Simulation summary

| Crystal | Case | Functional | Remark | Result |
|---|---|---|---|---|
| a-SiO<sub>2</sub> with an OH site density of 4.1 sites/nm² | reaction O-H* + MoF6 → O-MoF5* + HF at a full inhibitor layer of (dimethylamino)trimethylsilane (bound by SiMe3(NMe2) + H* → SiC3H9* + C2H7N; 2.8 per nm²), less one molecule per cell,, surface cell area 1.45 nm² | r²SCAN+rVV10 | not checked against measurements; one patch of a glass that a learned potential made; the slab has a lower form | apparent activation energy relative to the separated reactants 0.52 eV; barrier height measured from the adsorbed state 0.93 eV; ΔE, separated reactants → adsorbed products -0.17 eV; energy of the separated products relative to the separated reactants 0.18 eV |
| clean ruthenium (0001) surface | reaction [C5H14NSi]* + Hf(MeCp)2Me(OMe) → Me* + [C5H14NSi]Hf(MeCp)2(OMe)* (Hf(MeCp)2Me(OMe) = methoxo(methyl)bis(methylcyclopentadienyl)hafnium) at a full inhibitor layer of (dimethylamino)trimethylsilane (bound by SiMe3(NMe2) → SiC5H14N* + ½ H2; 1.9 per nm²), surface cell area 1.57 nm² | r²SCAN+rVV10 | not checked against measurements; from a constrained structure, not a true saddle | apparent activation energy relative to the separated reactants 1.86 eV; barrier height measured from the adsorbed state 2.55 eV |
| clean tungsten (110) surface | reaction Hf(OtBu)4 → C16H35HfO4* + H* (by C-H scission; Hf(OtBu)4 = tetrakis(tert-butoxo)hafnium) at a full inhibitor layer of butylphosphonic acid (bound by BuPO3H2 → PC4H10O3* + ½ H2; 5.4 per nm²), less one molecule per cell,, surface cell area 1.48 nm² | r²SCAN+rVV10 | not checked against measurements; from a constrained structure, not a true saddle; the reference layer relaxed to a lower form | apparent activation energy relative to the separated reactants 3.80 eV; barrier height measured from the adsorbed state 4.66 eV; E<sub>TS</sub>(inhibited) − E<sub>TS</sub>(uninhibited), each at its best site 6.71 eV |
| amorphous Si<sub>3</sub>N<sub>4</sub> with surface densities of 4.3 NH<sub>2</sub> and 4.3 NH per nm² | reaction [C6H5S]* + MoO2Cl2 → Cl* + [C6H5S]MoO2Cl at a full inhibitor layer of benzenethiol (bound by PhSH + NH2* → C6H5S* + NH3; 3.4 per nm²), surface cell area 1.16 nm² | r²SCAN+rVV10 | not checked against measurements; its edge-sharing tetrahedra may be unusually reactive; one patch of a glass that a learned potential made; the slab has a lower form | apparent activation energy relative to the separated reactants 0.95 eV; barrier height measured from the adsorbed state 1.56 eV; ΔE, separated reactants → adsorbed products -0.61 eV; energy of the separated products relative to the separated reactants 0.17 eV |